{"compound": "ordered InAs0.25Sb0.75", "space_group": "No. 6", "system": "neutral Sb antisite on the In site (Sb_In) (site 1 of 4), 32-atom supercell, referenced to the pure elements", "method": "DFT-PBEsol", "remark": "doubtful", "formation energy [eV]": 1.23}
{"compound": "Mg4Au3Bi", "space_group": "R-3m", "system": "neutral C interstitial, 32-atom cell, from the pure elements", "method": "vdW-DF2", "remark": "doubtful: it includes the strain energy of another functional's geometry", "formation energy [eV]": 2.85}
{"compound": "Pt3Cu", "space_group": "Cmmm", "system": "neutral Cu-on-Pt antisite (next to 4 Cu and 8 Pt), 32-atom cell, Cu-rich", "method": "r2SCAN+SOC", "remark": "doubtful: it includes the strain energy of another functional's geometry", "formation energy [eV]": -0.19}
{"compound": "ordered In0.375Ga0.375Al0.25Sb", "space_group": "No. 8", "system": "neutral vacancy on the Sb sublattice (V_Sb) (next to 4 Ga), 48-atom supercell, referenced to the pure elements", "method": "r2SCAN+D4+SOC", "remark": "doubtful: it includes the strain energy of another functional's geometry", "formation energy [eV]": 3.35}
{"compound": "ordered Zr0.5Ti0.5PtSi", "space_group": "No. 115", "system": "neutral Pt antisite on the Ti site (Pt_Ti), 48-atom supercell, referenced to the pure elements", "method": "revTPSS", "remark": "doubtful: it includes the strain energy of another functional's geometry", "formation energy [eV]": 4.14}
{"compound": "Ti6CN2O3", "space_group": "No. 2", "system": "neutral vacancy on the N sublattice (V_N), 36-atom supercell, referenced to the pure elements", "method": "DFT-HSE06", "remark": "doubtful: it includes the strain energy of another functional's geometry", "formation energy [eV]": 3.92}
{"compound": "NbRhCo4", "space_group": "No. 216", "system": "neutral H interstitial (H_i), 24-atom supercell, referenced to the pure elements", "method": "DFT-HSE06", "remark": "doubtful: it includes the strain energy of another functional's geometry", "formation energy [eV]": -0.23}
{"compound": "Hf5SSe9", "space_group": "P3m1", "system": "neutral Se vacancy (site 3 of 9), 45-atom cell, from the pure elements", "method": "MACE-MPA-0+D3(BJ) (machine-learned potential)", "formation energy [eV]": 3.15}